DFT results

We ran r²SCAN on ScHfPt in Pnma and found that its unit cell dimension a is 6.645 Å, its cell length b is 4.606 Å and its c is 8.020 Å.